{"formula": "Cu3FeSe4", "sg": "P-43m", "case": "neutral Fe vacancy, 32-atom supercell", "xc": "HSE06", "net spin magnetic moment per cell [μ_B]": 10.15, "largest local spin magnetic moment μ_spin [μ_B]": 3.511}
{"formula": "(100) Fe5Ir surface", "sg": "Cmmm", "case": "6.1 Å slab", "xc": "PBEsol", "magnetic moment [Bohr magnetons per atom]": 2.27}
{"formula": "Te8VZr3", "sg": "R-3m", "case": "As on the Te site (next to 1 V and 2 Zr), 1 in every 16 substituted", "xc": "rVV10", "energy of substitution [eV]": 0.69}
{"formula": "Ir5Ta4", "sg": "I4/mmm", "xc": "r2SCAN", "a-axis length [Å]": 8.504, "length of lattice vector c [Å]": 3.925}
{"formula": "BaCu4O6Sr3", "sg": "P1", "xc": "HSE06", "ρ_calc [g/cm^3]": 4.627, "⟨dNN⟩ [Å]": 1.971, "a-axis length [Å]": 6.798, "cell length b [Å]": 6.807, "length of lattice vector c [Å]": 6.760, "average bond length from Ba to its 3 closest atoms [Å]": 2.543}
{"formula": "(11-20) CdHg3Te4 surface", "sg": "R3m", "case": "9.2 Å slab", "xc": "PBEsol", "E_surf [J m⁻²]": 0.19}
{"formula": "(010) Cu5PdZn6 surface", "sg": "Cmmm", "case": "5.7 Å slab", "xc": "r2SCAN", "computed bandgap [eV]": 0.00}
{"formula": "(010) CdMg2Te3 surface", "sg": "Cc", "case": "20.5 Å slab", "xc": "r2SCAN+D3(BJ)-ATM", "ionization energy [eV]": 5.98}